DFT results

Task: estimate the r2SCAN+rVV10 result for Rh on Bi's site in BiSbTe3 (space group P2/m) (an ordered alloy).
Answer: d_min(Rh–Te), q = 0 2.70 Å and Rh displacement from the ideal lattice site, charge state 0 0.31 Å